First-principles data

| compound | space group | system | method | E_vac − E_VBM [eV] |
|---|---|---|---|---|
| ordered Hf0.5Ti0.5O2 (100) surface | C2 | d_slab = 9.7 Å | r2SCAN+rVV10 | 8.01 |